DFT results

At the PBEsol level, Ca₂Sn₄BiSb₃ in Pm, no. 6 (under 4 GPa pressure) shows a volume of 25.3 A^3/atom.
According to PBEsol, Ca₂Ir₄ZnSi₃ in P-4m2, no. 115 has a compression modulus of 163 GPa.